Simulation summary

formula	symmetry	system	theory	remark	result
Ba<sub>2</sub>IrO<sub>4</sub>	I4/mmm	-1.5% strain applied along the [110] axis	r²SCAN	-	average transverse strain 0.477 %
Sr<sub>3</sub>Al<sub>2</sub>O<sub>6</sub>	I4/mmm	-	r²SCAN	-	harmonic mean of the directional hole effective masses 1.085 mₑ
Rb<sub>4</sub>IBr<sub>3</sub>F<sub>4</sub>	Amm2	-	HSE	-	ΔH<sub>f</sub> -1.87 eV per atom
CoGa2Al6	P-62m	-	GGA-PBEsol	-	bulk modulus K 89 GPa
LaGd3Y4Bi4	C2/m	-	GGA-PBEsol	-	avg. distance from La to its 8 NNs 3.248 angstrom; avg. distance from Gd to its 8 NNs 3.226 angstrom
LiIrTe2	P63/mmc	-	r²SCAN	doubtful: two programs disagree under PBEsol	ΔH<sub>f</sub> -0.46 eV per atom
LaYSbC<sub>2</sub>	I4mm	-	GGA-PBEsol	-	unscreened plasma energy averaged over polarisation directions 4.722 eV; bare in-plane plasma frequency ω<sub>p</sub>,ab 5.702 eV; intraband plasma frequency ω<sub>p</sub> (E ∥ c) 1.371 eV; ρ<sub>0λ</sub> averaged over transport directions 15.61 10⁻¹⁶ Ω m²; ρλ perpendicular to the c-axis 10.77 10⁻¹⁶ Ω m²; ρ<sub>0</sub> × λ (∥ c) 151.5 10⁻¹⁶ Ω m²
Sc<sub>4</sub>AsP<sub>2</sub>Te	Cmmm	-	LDA	-	N(E) within ~0.2 eV of E<sub>F</sub> 0.261 states/eV per atom